LAK on r²SCAN geometries gives a Zn atom (bonded to 4 O at 1.90 to 2.05 Å) in amorphous InGaZnO4 (cooled at 270 K/ps) (defect-free, quenched sample 2) (remark: such values missed their lab check; a learned potential made the glass) a quadrupole coupling C_Q of ⁶⁷Zn of -19.8 MHz.